sapphire (aluminum(III) oxide), vacancy-N pair (V_Al–N_O), charge -3, spin 1/2, about C1 symmetry, nucleus: Al with 1 N at 1.83 Å and 5 O at 1.86 to 1.99 Å, 1.83 Å from the atom with the most spin by r2SCAN on HSE06 geometries (remark: the isotropic part lacks core polarization) -> isotropic ²⁷Al HFCC -35.8 MHz, ²⁷Al anisotropic hyperfine constant b (A∥ = a + 2b) 1.53 MHz
aluminium nitride, vacancy-O pair (V_Al–O_N), charge -1, spin 1/2, about C1 symmetry, nucleus: Al with 4 N at 1.86 to 1.89 Å, 1.86 Å from the atom with the most spin by PBEsol on HSE06 geometries (remark: the isotropic part lacks core polarization) -> isotropic ²⁷Al HFCC -21.9 MHz, ²⁷Al anisotropic hyperfine constant b (A∥ = a + 2b) 1.12 MHz